formula & space group & case & functional & result \\
\hline
CrAsSe & Pca2$_{1}$, No. 29 & spin-parallel state & PBEsol & maximum local spin moment 2.888 μB \\
HgMnCl$_{6}$ & C2/m, No. 12 & - & HSE06 & maximum local spin moment 3.313 μB \\
Au$_{4}$Al$_{4}$TeSe$_{7}$ & Pm, No. 6 & - & r2SCAN & theoretical E$_{g}$ (direct) 2.106 eV \\
Ge$_{3}$Sn$_{8}$C & P3m1, No. 156 & (0001)-plane biaxial strain: -3% & r2SCAN & out-of-plane strain normal to (0001) 1.599 % \\
Ta7Ni & Pm-3 & - & r2SCAN & compression modulus 205 GPa \\
Cs$_{2}$BaZn$_{2}$Se$_{4}$ & C2/m, No. 12 & - & HSE06 & theoretical E$_{g}$ (direct) 2.745 eV \\
Cs$_{2}$LiVI$_{6}$ & P$\bar{3}$m1, No. 164 & - & WC & heat of formation -1.55 eV/atom \\
C2HgN2Se2 & P21/c & -3% uniaxial strain along [010] & HSEsol & theoretical bandgap energy 3.09 eV \\